Simulation summary

compound & symmetry & theory & result \\
\hline
C14H20O2 & P-1, no. 2 & r2SCAN+rVV10 shifted to the HSE06 gap & threshold energy for direct absorption of 1 per micrometer 4.43 eV; theoretical absorption threshold measured from the band-gap energy 0.01 eV; threshold energy for direct absorption of 10 per micrometer 4.48 eV; direct optical absorption coefficient α at λ = 589 nm 0.00 per μm; maximum theoretical PV efficiency for a 0.5-micrometer-thick absorber (direct absorption only) 0.0 % \\
Mn-Fe-Pt-Al compound MnFePtAl & F-43m, no. 216 & DFT-r2SCAN & abs(m_spin) on Fe (SOC) 2.34 μB; abs(m_spin) on Pt (SOC) 0.15 μB; total spin moment (SOC included) 4.00 μB per formula unit \\
Ba-Ca-Rh-Ga compound BaCaRhGa & R3m, no. 160 & r2SCAN+rVV10 & 11 component of the elastic stiffness tensor in Voigt notation 57.2 GPa; 12 component of the elastic stiffness tensor in Voigt notation 40.5 GPa; 13 component of the elastic stiffness tensor in Voigt notation 13.6 GPa; 33 component of the elastic stiffness tensor in Voigt notation 28.0 GPa; 44 component of the elastic stiffness tensor in Voigt notation 4.4 GPa; 14 component of the elastic stiffness tensor in Voigt notation 2.2 GPa \\
Zr4AlC2P & P-6m2, no. 187 & DFT-r2SCAN & theoretical bandgap 0.0 eV \\
Sc4Sn2CN & P-3m1, no. 164 & DFT-r2SCAN & bulk modulus 108 GPa \\
AuScS2 & P2/c & DFT-r2SCAN & ⟨q_Bader⟩(Au) 0.20 e; ⟨q_Bader⟩(Sc) 1.88 e; ⟨q_Bader⟩(S) -1.04 e \\
Sc-Zr-Al compound ScZr5Al3 & P63/mcm, no. 193 & DFT-r2SCAN & ⟨q_Bader⟩(Sc) 1.16 e; ⟨q_Bader⟩(Zr) 0.62 e; ⟨q_Bader⟩(Al) -1.43 e \\
rubidium zinc fluoride Rb2Zn3F8 & C2/m, no. 12 & DFT-r2SCAN & electron effective mass for density of states calculations 0.54 m_e; effective density of states in the conduction band at room temperature 1e+19 cm⁻³; spacing of the two lowest CBs 3.35 eV; effective mass of a hole (m*_h) 7.3 m_e; DOS effective mass m*_DOS (holes) 8.9 m_e; VB effective density of states at room temperature 6.7e+20 cm⁻³ \\
Ba2HgZnO2Se2 & P3m1 & DFT-r2SCAN & electron effective mass 0.22 m_e \\
sodium lithium lead fluoride NaLiPbF6 & P-31c, no. 163 & DFT-r2SCAN & shortest Li–F bond length 2.03 Å; shortest Pb–F bond length 2.08 Å; shortest Na–F bond length 2.32 Å \\
nickel neptunium oxide NiNp3O10 & P-1, no. 2 & DFT-r2SCAN & shortest Np–O bond length 1.82 Å; shortest Ni–O bond length 1.97 Å \\
Pd6Au2Zn & C2/m & DFT-r2SCAN & L* 83; CIELAB a* 1; CIE b* 5; C*_ab 5 \\
strontium astatide & P-3m1, no. 164 & DFT-HSE06 & theoretical min. direct gap 3.71 eV; theoretical energy gap including spin-orbit interaction 2.79 eV; theoretical smallest direct gap including spin–orbit coupling (SOC) 2.79 eV \\
strontium manganese hafnium selenide Sr2MnHfSe5 & Cmc21, no. 36 & r2SCAN+rVV10 shifted to the HSE06 gap & refractive index n_a at 589 nm 2.97; real part of the refractive index for E ∥ b at 589 nm 2.98; n_c(589 nm) 2.80 \\
lithium thallium plutonium oxide Li2TlPuO6 & R3, no. 146 & DFT-r2SCAN & Tl 6s orbital occupancy per atom 0.8; barycentre of the filled part of the Tl 6s band referenced to the valence band edge E_v -5.38 eV; Tl 6p orbital occupancy per atom 0.7; barycentre of the filled part of the Tl 6p band referenced to the valence band edge E_v -3.26 eV; Pu 6d orbital occupancy per atom 1.7; barycentre of the filled part of the Pu 6d band referenced to the valence band edge E_v -3.29 eV \\
Au-In-Bi compound Au4In2Bi & C2/c, no. 15 & DFT-r2SCAN & average Bader volume per Au atom 23.2 Å3; average Bader volume per In atom 19.0 Å3; average Bader volume per Bi atom 24.3 Å3 \\